Calculated properties

C₆H₄ClNO in P2₁, monoclinic
functional: evGW0@r2SCAN
calculated minimum direct band gap: 2.619 eV

CaAs in P6₃/mmc, hexagonal, initial structure: NiAs type
functional: DFT-PBEsol
electronic density of states near the Fermi level (within about 0.2 eV): 0.699 states/eV per atom
⟨v_F⟩: 5.012 10⁵ m/s
structural energy difference relative to the P6̄2m form: 296.3 meV per atom